1. ZrNb₂Te₆ (C2/m, #12), freestanding sheet, 2 monolayers: rVV10 cleaving energy 0.56 J m⁻²